DFT results

Compound, Space group, System, Functional, Remark, Result
perovskite SrHfO3 with 2 Gd for Sr and 1 Sr vacancy in 8 formula units, -, "lowest arrangement found, stress-free, space group Pm, pseudocubic axes a ≤ b ≤ c", PBEsol, not checked against measurements, lattice constant a 4.017 angstrom; b-axis length 4.041 angstrom; c-axis lattice constant 4.051 angstrom; volume per formula unit 65.75 Å^3; avg. ∠M–X–M (X = anion linking MX₆ octahedra) 152.7 degrees; maximum deviation of the cell angles from 90° 1.0 degrees
Ta, Im-3m, "randomly placed Nb atoms on Ta sites, 12.0 per 100 lattice sites", PBEsol, -, mass density 16.1 g/cm3; (V − V_perfect)/V_perfect at equal number of lattice sites (uncertainty ≥ 0.5 pp) 0.1 %
tetragonal lead titanate, -, Nb dopant on a Pb site, HSE06, -, zero-phonon energy for hole capture at a centre of charge +2 1.72 eV; E_rel (h⁺ capture at q = +2) 0.70 eV; average vibrational quantum for hole capture by a center of charge +2 71 meV; lower bound to the Huang-Rhys S factor for hole capture at a centre in charge state +2 10.0; classical barrier ΔEb for non-radiative hole capture in the +2 charge state 0.37 eV; peak emission energy Eem for hole capture at charge +2 (if radiative) 1.02 eV
near-interface O vacancy complexed with 2 F atoms at Si4O5N2/Si(001), -, 4.7 Å into the a-Si4O5N2 from interface 1, HISS, one site in one model; its depth differs with its charge; not checked against measurements, "binding energy against dissociation into 2 free F atoms (positive = bound), with charge 0 conserved 13.02 eV; Eb relative to 2 isolated F atoms (Eb > 0 if bound), EF at the conduction band minimum of Si 13.02 eV"
"reaction of Ti(C6H6)2(g) with 2 SiHCl3(g) to give TiSi(s), 2 C6H6(g), SiCl4(g) and 2 HCl(g)", -, -, r2SCAN+rVV10//rev-vdW-DF2, "this method missed its lab check, putting depositions too far uphill", electronic energy of reaction 0.14 eV; ΔG at 200 °C with each gas at 1 bar -1.01 eV; ΔG at 300 °C with each gas at 1 bar -1.25 eV; ΔG at 400 °C with each gas at 1 bar -1.49 eV
reaction SiH4* → SiH3* + H* on Si-terminated NbSi2(10-12) precovered with 3.9 N(CH3)2 per nm², -, slab area 1.53 × 10⁻¹⁴ cm² per cell, harmonic transition-state theory on r2SCAN+rVV10//rev-vdW-DF2, "the same calculation in rev-vdW-DF2 missed its lab check on clean surfaces' barriers; the layer rearranges into a higher form than its reference, and a lower one may exist; any barrier to entering the layer is left out", "common logarithm of the reaction probability per surface collision from the gas phase at 300 °C, layer blocking not included -0.4"
clean Si0.25Ge0.75(001)-2×1, -, "gain peak (mostly the Si-H stretch of SiH bonded to two Ge and Si) in the infrared difference spectrum (after less before, reacting groups only, field normal to the surface, 20 cm-1 line width) of the step BH3(g) → BH2* + H* (at the two atoms of one dimer (bare Si and bare Si)), computational cell 2.5 nm² in area", r2SCAN+rVV10, not checked against measurements; the product may have lower forms, "per-cell gain in infrared absorption intensity, given as that of one equally tall line 8.3 km/mol"
bixbyite yttrium oxide, -, "Ca dopant on an Y site, ground-state configuration in each charge state", r2SCAN, not checked against measurements, "V_rel (q = -1, EF = VBM) 2.8 Å^3; charge-state -1 relaxation volume, Fermi level pinned to the conduction band edge -1.5 Å^3; linear strain dependence of the formation energy under in-plane biaxial tension on (001), defect charge -1, Fermi level pinned at the valence band edge -26 meV/%; lowest slope of formation energy vs. tensile strain among defect orientations, uniaxial stress along [110], charge -1, Fermi level at the valence band maximum -15 meV/%; maximum strain derivative of the defect formation energy over orientations, uniaxial tension along [110], charge state -1, Fermi level at the VBM -6 meV/%"
"bare CoSi2(111), ending in a Si-Co-Si trilayer", -, "ordered monolayer of the phosphonic acid C4H11O3P (R-PO(OH)2 → RPO3H* + ½ H2, R = butyl), 3.28 × 10¹⁴ molecules/cm², 2 per cell", rev-vdW-DF2, "this kind of calculation missed its lab check; a proton has passed between the heads, so the equation gives their average form; includes a rearrangement of the surface", "adlayer thickness from the outermost atom of the uncoated surface to that of the adsorbates, disregarding hydrogen 6.1 angstrom"
ordered AlSb0.125As0.875, F-43m, "Ge dopant on an Al site, ordered alloy, 16e site, 3 As + 1 Sb neighbours at a mean 2.49 Å, pure elements as reservoirs", r2SCAN with HSE06 band edges, not checked against measurements, formation energy ΔEf with the Fermi level at the center of the bandgap 1.19 eV; most stable charge state with the Fermi level at midgap 1 e
ZrCl4* + AlI2* → AlClI2* + ZrCl3* on the Al-terminated D023 ZrAl3(110) surface, -, -, rev-vdW-DF2, "this method missed its lab check; close to its periodic image, so may depend on the cell's size", energy barrier measured from the isolated adsorbed reactants 1.13 eV
"indium zinc oxide (amorphous, 5 In per 1 Zn)", -, "O atom (neighbours Zn at 2.00 Å (which has 4 O), In at 2.03 Å (5 O), In at 2.23 Å (6 O), In at 2.39 Å (6 O); 2.11 Å from the defect) at an O vacancy (charge +2; the missing O was bonded to 4 In; nearest metals In at 1.8 Å, In at 2.4 Å, In at 2.9 Å, In at 3.0 Å and Zn at 3.2 Å)", r2SCAN with half a core hole, such values missed their lab check; a learned potential made the glass, O K-edge absorption onset shift relative to the same atom without the defect -0.40 eV; change in oxygen K-edge X-ray absorption centroid energy from that of the same atom without the defect -0.46 eV
diamond-cubic Ge, Fd-3m, "Cd on Ge's site, at the measured lattice, charge -1, spin 1/2, about Cs symmetry, nucleus: Ge with 4 Ge at 2.44 to 2.46 Å, 6.25 Å from the atom with the most spin, mean of 2 alike", PBEsol on HSE06 geometries, probably depends on the cell's size; sensitive to the k-mesh; the isotropic part lacks core polarization, ⁷³Ge isotropic HF parameter a -2.79 MHz; anisotropic ⁷³Ge hyperfine coupling constant b (A∥ = a + 2b) -1.49 MHz
beryllium-doped GaAlAs2 (P-4m2) with [Be_Ga] = 1.4×10²¹ cm⁻³ (12.5% of that sublattice), -, "atomically ordered alloy, neutral dopants on a regular lattice, r2SCAN cell of the dopant-free crystal, SOC off", HSE06 on r2SCAN geometries, not checked against measurements, shift of the lowest split CBM level upon doping 0.055 eV; lowest-sublevel spectral weight of the split conduction band minimum (CBM) 50 %; doping-induced shift of the second-lowest level of the split conduction band edge 0.292 eV; spectral weight of the second-lowest sublevel of the split CBM 46 %
"Sn-doped InAs (F-43m, 6.25% of As sites substituted, 1.1×10²¹ cm⁻³)", -, "ordered neutral dopants, lattice constants fixed at pristine r2SCAN+rVV10 values", r2SCAN, not checked against measurements, spin-orbit correction to the Fermi level's depth below the valence band maximum of the undoped host with rigid bands at the same hole density 0.102 eV
non-crystalline In–Ga–Zn oxide with [In]:[Ga]:[Zn] = 2:1:3, -, "In atom (bonded to 6 O; 3.31 Å from the defect) at interstitial H (charge -1; as H on metal; nearest metals Zn at 1.6 Å, In at 1.9 Å, In at 3.1 Å, In at 3.3 Å and Zn at 3.5 Å)", r2SCAN, "such values missed their lab check, which had only other elements; a learned potential made the glass; usually not the lowest form at this charge", C_Q(¹¹⁵In) 222 MHz; quadrupole asymmetry parameter η 0.35
HCOOH* → CHOH* + O* on Ru(10-15) already carrying 5.9 × 10¹⁴ C2H5/cm², -, slab area 1.35 × 10⁻¹⁴ cm² per cell, harmonic transition-state theory on r2SCAN+rVV10//rev-vdW-DF2, "the same calculation in rev-vdW-DF2 missed its lab check on clean surfaces' barriers; the layer rearranges into a higher form than its reference, and a lower one may exist; the layer rearranges into a lower form than its reference; the layer has a lower arrangement that the search missed; the search may have missed a lower arrangement of the layer", "log10(k_rev/s⁻¹) at 300 °C, per site at unit coverages -1.3"
clean Mo(110) surface after addition of 4.8 N/nm², -, "recoil ejection of MoN from the surface, whole MoN group kicked away from the surface along its normal, ligands shared with neighbours included, 10 Mo-Mo, 1 Mo-N and 2 N-Mo surface bonds, Mo 0.94 Å below the topmost atom, 0.84 nm² slab cell at 0 K, single trajectory, 10.92 eV recoil, fragment = kicked atoms and clinging ligands, less whatever has broken away", r2SCAN molecular dynamics, -, elevation gain of the departing fragment at 143.53 fs 3.52 angstrom; elevation gain of the departing fragment at 191.17 fs 4.02 angstrom
gas-phase dissociative ionization e⁻ + CoCp(CO)(thf) → CoCp(CO)⁺ + THF + 2 e⁻, -, thf: tetrahydrofuran, PBE0-D3(BJ)//ωB97X-D3(BJ), not checked against measurements; a ground state's spin is unsure, "Eth (thermochemical, 0 K) 7.71 eV"
a single Au adatom on monolayer h-BN, -, -, transition-state theory on PBEsol, "the same calculation in r2SCAN+rVV10 missed its lab check on barriers; the prefactor is assumed, and may be tenfold off; only a scale, as the barrier is under 3 kT", hopping rate per path in the easiest direction at 25 °C 7.6e+11 s⁻¹; hopping rate per path in the easiest direction at 100 °C 1.5e+12 s⁻¹; hopping rate per path in the easiest direction at 250 °C 3.3e+12 s⁻¹; hopping rate per path in the easiest direction at 400 °C 5.5e+12 s⁻¹
non-crystalline In–Ga–Zn oxide with [In]:[Ga]:[Zn] = 2:3:1, -, "O atom (bonded to 3 Ga; 2.75 Å from the defect) at interstitial H (charge -1; as H on metal; nearest metals Ga at 1.5 Å, Ga at 2.4 Å, Ga at 2.8 Å, Ga at 3.1 Å and Ga at 3.3 Å)", HSE06 on r2SCAN geometries, such values missed their lab check; a learned potential made the glass; usually not the lowest form at this charge; includes a lasting rearrangement of the glass, ¹⁷O quadrupolar coupling constant C_Q 4.66 MHz
the reaction Si2H6* → 2 SiH3* on Rh(111) precovered with 2.5 Me-amd per nm², -, "1.57 nm² cell, Me-amd: N,N'-dimethylacetamidinate", RPBE//rev-vdW-DF2, "the path may rise further; only an estimate, as no saddle converged; further bonds break past the saddle", transition-state energy relative to the gas-phase reactant 0.43 eV
"hydroxylated monoclinic ZrO2(-111), with 4.5 bridging OH per nm²", -, "reaction O-H* + AlEt3 → O-AlEt2* + C2H6 (first ligand exchange), 1.33 nm² cell", r2SCAN+rVV10, -, Al–O interatomic distance for the new bond in the product structure 1.75 angstrom
V_N–F pair near the Si3N4/Al0.25Ga0.75N heterointerface on the polar faces, -, "in the Al0.25Ga0.75N layer, 1.4 Å from its metal-polar (0001) boundary with Si3N4 (interface 1)", HISS, one site in one model; shallow levels aren't counted, "stable defect charge at EF − EV = 0, with EV that of Al0.25Ga0.75N 2 e; stable charge state at the CBM of Al0.25Ga0.75N 0.00 e"